Computed values

formula  symmetry  functional  result
Na2Mg3Pb2  Ibam  DFT-r2SCAN  volumetric mass density 4.83 g cm⁻³; formation energy ΔE$_{cp}$ relative to the most competing phases 31 meV/atom; energy of cohesion 2.03 eV atom⁻¹; density of states at the Fermi energy 0.19 per eV per atom
beryllium tetrafluoroborate (Be(BF$_{4}$)$_{2}$)  Cc, no. 9  DFT-r2SCAN  volumetric mass density 2.22 g cm⁻³; formation energy ΔE$_{cp}$ relative to the most competing phases 30 meV/atom; energy of cohesion 5.22 eV atom⁻¹
CdFe(CO3)2  P-1  r2SCAN+U  volumetric mass density 4.51 g cm⁻³; formation energy ΔE$_{cp}$ relative to the most competing phases -1 meV/atom
chlorotrifluorosilane (SiClF$_{3}$)  Cmc2$_{1}$, no. 36  r2SCAN+D4  volumetric mass density 2.00 g cm⁻³; formation energy ΔE$_{cp}$ relative to the most competing phases 23 meV/atom